First-principles data

At the r²SCAN level, Ti4CN3 in No. 12 shows a calculated band gap of 0.00 eV.
Experiment gives HgO (Pnma) a band gap of 1.9 eV (montroydite). According to HSE, montroydite (HgO) in No. 62 has a calculated band gap of 2.53 eV.